Crystal & Method & E$_{a}$ from the adsorbed reactant [eV] \\
\hline
decomposition of adsorbed CCCC to adsorbed CCC and adsorbed atomic carbon on the Ir(211) surface & RPBE//rev-vdW-DF2 & 1.18 \\